DFT results

| Formula | Space group | System | Theory | Result |
|---|---|---|---|---|
| In4Bi | P-3m1 | +1.6% uniaxial strain along [1-100] | r2SCAN+SOC | mean density of states in a window of roughly ±0.2 eV centred on EF 0.433 states/eV per atom; strain-induced change in total energy 0.079 meV/atom; uniaxial stress (tension positive) 0.111 GPa |
| TaPd2Ni | P4/mmm | - | HSE06 | mean density of states in a window of roughly ±0.2 eV centred on EF 0.564 states/eV per atom; spin polarization around the Fermi energy 83.08 %; maximum spin magnetic moment on a single atom 0.473 Bohr magnetons |
| Ti2CuGe | P4/mmm | on the lattice of Ti2CuSn | HSE12s | mean density of states in a window of roughly ±0.2 eV centred on EF 0.665 states/eV per atom; average band velocity magnitude at EF 3.382 10⁵ m/s |
| Nb3CoAl3Ge2 | P-62m | - | r2SCAN+rVV10 | mean density of states in a window of roughly ±0.2 eV centred on EF 0.379 states/eV per atom |